Computed values

Within LDA, the Zr$_\text{i}^{0}$ defect in Zr$_4$H$_7$O [P-43m, #215] (24-atom simulation cell, with respect to the elemental phases) (remark: doubtful: it includes the strain energy of another functional's geometry) is found to have a formation energy E$_f$ of 5.3 eV.

The V$_\text{Hf}^{0}$ defect in Hf$_3$SnSe$_8$ [P-3m1, #164] (supercell of 36 atoms) was studied in PBE+D3(BJ), where its average outward movement of the atoms coordinating the defect site equals -0.053 angstrom and its maximum atomic displacement in the host lattice equals 0.274 angstrom.

Ta$_5$SbAs$_3$ [Cm, #8] was studied in revPBE (remark: doubtful: it includes the strain energy of another functional's geometry), where its ΔE$_f$ equals -0.3 eV per atom.

Zr$_4$CrN$_5$ [Immm, #71] was studied in PBEsol, where its volume per atom equals 11 Å^3/atom.

Within PET-OMat-S (machine-learned potential), the V$_\text{H}^{0}$ defect in Li$_4$RhH$_4$ [I4/m, #87] (36-atom simulation cell, with respect to the elemental phases) is found to have a formation energy E$_f$ of 0.8 eV.

Within r2SCAN, FeB-type TiSi is found to have a density of states N(E) averaged over approximately E$_F$ ± 0.2 eV of 0.265 states/eV per atom.

Within PBE, an ordered PdGe$_{0.5}$Si$_{0.5}$(001) slab [P2$_1$, #4] (film 5.4 angstroms in thickness) (remark: doubtful) is found to have a workfunction of 4.4 eV.

The V$_\text{Ti}^{0}$ defect in TiSnS$_3$Te [P3m1, #156] (supercell of 24 atoms) was studied in PBE+D3(BJ), where its average outward movement of the atoms coordinating the defect site equals -0.051 angstrom and its maximum atomic displacement in the host lattice equals 0.341 angstrom.